DFT results

At the r2SCAN level, Zr2S (#194) (-0.75% uniaxial strain along [0001]) shows a near-Fermi-level density of states (DOS, window half-width ≈ 0.2 eV) of 0.370 states/eV per atom, an E_strain of 0.735 meV per atom and a σ (uniaxial, tension positive) of -1.668 GPa.

According to r2SCAN, Sr2LaCu (#99) (on the lattice of Ca2LaCu) has a near-Fermi-level density of states (DOS, window half-width ≈ 0.2 eV) of 1.145 states/eV per atom, an average Fermi velocity of 2.512 10⁵ m/s, a Drude plasma energy ħω_p averaged over directions of 2.920 eV, an in-plane Drude plasma frequency of 3.014 eV, an intraband plasma energy for polarisation parallel to the c axis of 2.721 eV and an orientationally averaged ρλ figure of merit of 18.76 10⁻¹⁶ Ω m².

According to r2SCAN, Al2Ir (Pmmm) (on the lattice of Al2Cu) (remark: doubtful) has a near-Fermi-level density of states (DOS, window half-width ≈ 0.2 eV) of 0.301 states/eV per atom.

According to PBEsol, BaNiIn (P63/mmc) has a near-Fermi-level density of states (DOS, window half-width ≈ 0.2 eV) of 0.803 states/eV per atom, a C11 of 57.13 GPa, a C12 of 70.47 GPa, a C13 of 29.79 GPa, a C33 of 48.88 GPa and a C44 of 10.50 GPa.

According to rev-vdW-DF2, Ti3In2Al (#123) (on the lattice of Sc3In2Al) has a near-Fermi-level density of states (DOS, window half-width ≈ 0.2 eV) of 1.093 states/eV per atom.

According to LDA, Hf2CN (Pmma) (on the lattice of Nb2CN) has a near-Fermi-level density of states (DOS, window half-width ≈ 0.2 eV) of 0.269 states/eV per atom.

According to vdW-DF3-opt1, Ba2LaPdO6 (#225) has a near-Fermi-level density of states (DOS, window half-width ≈ 0.2 eV) of 0.838 states/eV per atom.

According to r2SCAN, Nb2Ru2CN (Pm) (on the lattice of Mo2Ru2CN) has a near-Fermi-level density of states (DOS, window half-width ≈ 0.2 eV) of 0.640 states/eV per atom, a Drude plasma energy ħω_p averaged over directions of 3.808 eV and an orientationally averaged ρλ figure of merit of 11.56 10⁻¹⁶ Ω m².

At the PBEsol level, Cd5Cu (#164) (on the lattice of Ag5Cu) shows a near-Fermi-level density of states (DOS, window half-width ≈ 0.2 eV) of 0.261 states/eV per atom, a Drude plasma energy ħω_p averaged over directions of 8.117 eV, an in-plane Drude plasma frequency of 8.310 eV, an intraband plasma energy for polarisation parallel to the c axis of 7.718 eV, an orientationally averaged ρλ figure of merit of 9.507 10⁻¹⁶ Ω m² and an ab-plane ρ × λ of 8.700 10⁻¹⁶ Ω m².

According to r²SCAN+SOC, Au3Li (#123) has a near-Fermi-level density of states (DOS, window half-width ≈ 0.2 eV) of 0.258 states/eV per atom.

According to r2SCAN, Al3Zr (#123) has a near-Fermi-level density of states (DOS, window half-width ≈ 0.2 eV) of 0.685 states/eV per atom, a Drude plasma energy ħω_p averaged over directions of 5.933 eV, an in-plane Drude plasma frequency of 5.963 eV, an orientationally averaged ρλ figure of merit of 9.489 10⁻¹⁶ Ω m², an ab-plane ρ × λ of 9.290 10⁻¹⁶ Ω m² and a ρλ along the c-axis of 9.914 10⁻¹⁶ Ω m².

According to LDA, LuAlSn (P-6m2) has a near-Fermi-level density of states (DOS, window half-width ≈ 0.2 eV) of 0.563 states/eV per atom.

According to r2SCAN, HgCd3S2Se2 (#160) has a near-Fermi-level density of states (DOS, window half-width ≈ 0.2 eV) of 0.218 states/eV per atom.

At the r²SCAN+SOC level, CuAl (P6/mmm) shows a near-Fermi-level density of states (DOS, window half-width ≈ 0.2 eV) of 0.265 states/eV per atom.

At the OFR2 level, Ti2MoGeSi5 (#5) shows a near-Fermi-level density of states (DOS, window half-width ≈ 0.2 eV) of 0.293 states/eV per atom.

According to rSCAN, Zr2CS MAX phase has a near-Fermi-level density of states (DOS, window half-width ≈ 0.2 eV) of 0.213 states/eV per atom.

According to BEEF-vdW, Zr2Co (#140) has a near-Fermi-level density of states (DOS, window half-width ≈ 0.2 eV) of 1.299 states/eV per atom.

At the PBEsol level, AgTaSe3 (#63) (on the lattice of AgTaS3) shows a near-Fermi-level density of states (DOS, window half-width ≈ 0.2 eV) of 0.130 states/eV per atom.

At the LDA level, 3R-NbSe2 (R3m) shows a near-Fermi-level density of states (DOS, window half-width ≈ 0.2 eV) of 0.873 states/eV per atom and an average Fermi velocity of 2.678 10⁵ m/s.

According to HSE06, TiWCu (#129) has a near-Fermi-level density of states (DOS, window half-width ≈ 0.2 eV) of 0.397 states/eV per atom.

At the r2SCAN level, Sr2PtGe (#38) shows a near-Fermi-level density of states (DOS, window half-width ≈ 0.2 eV) of 0.518 states/eV per atom, an average Fermi velocity of 3.716 10⁵ m/s, a Drude plasma energy ħω_p averaged over directions of 2.962 eV and an orientationally averaged ρλ figure of merit of 27.71 10⁻¹⁶ Ω m².

According to HSEsol, alpha-Hf (+1% biaxial strain in the (10-10) plane) has a near-Fermi-level density of states (DOS, window half-width ≈ 0.2 eV) of 0.498 states/eV per atom, an average Fermi velocity of 5.400 10⁵ m/s, an E_strain of 2.558 meV per atom and a ⟨σ_∥⟩ (tension positive) of 2.040 GPa.

According to PBEsol, Nb3Te (Pm-3n) has a near-Fermi-level density of states (DOS, window half-width ≈ 0.2 eV) of 0.560 states/eV per atom.

At the LDA level, HfZrMoCu (#216) (on the lattice of HfZrMoIr) shows a near-Fermi-level density of states (DOS, window half-width ≈ 0.2 eV) of 0.698 states/eV per atom and an average Fermi velocity of 4.317 10⁵ m/s.

At the PBEsol level, Sc2TiO (#65) (on the lattice of Sc2ZrO) shows a near-Fermi-level density of states (DOS, window half-width ≈ 0.2 eV) of 0.998 states/eV per atom, an average Fermi velocity of 2.444 10⁵ m/s, a Drude plasma energy ħω_p averaged over directions of 3.304 eV and an orientationally averaged ρλ figure of merit of 12.99 10⁻¹⁶ Ω m².

At the HSE06 level, Ti3MoGe2 (#123) shows a near-Fermi-level density of states (DOS, window half-width ≈ 0.2 eV) of 0.439 states/eV per atom.

According to LAK, SrNb2Si2C (#123) has a near-Fermi-level density of states (DOS, window half-width ≈ 0.2 eV) of 0.402 states/eV per atom.

At the LDA level, MgHg2S3 (Immm) (on the lattice of MgCd2S3) shows a near-Fermi-level density of states (DOS, window half-width ≈ 0.2 eV) of 0.286 states/eV per atom.

According to LDA, Ti6Ga2C (P4/mmm) has a near-Fermi-level density of states (DOS, window half-width ≈ 0.2 eV) of 1.039 states/eV per atom.

According to HSE06, CaLaPdZn (#216) (on the lattice of CaLaPdAu) has a near-Fermi-level density of states (DOS, window half-width ≈ 0.2 eV) of 0.702 states/eV per atom and an average Fermi velocity of 5.014 10⁵ m/s.

According to HSE06, CsKAsF6 (P3m1) has a near-Fermi-level density of states (DOS, window half-width ≈ 0.2 eV) of 0.450 states/eV per atom, a Hill-averaged shear modulus G_H of 6.50 GPa, a Hill-averaged Young's modulus of 16.40 GPa, a C11 of 29.90 GPa, a C12 of 11.68 GPa and a C13 of 6.98 GPa.

According to mBEEF, PbNb2GaSb2 (#115) (on the lattice of GeNb2GaSb2) has a near-Fermi-level density of states (DOS, window half-width ≈ 0.2 eV) of 0.357 states/eV per atom.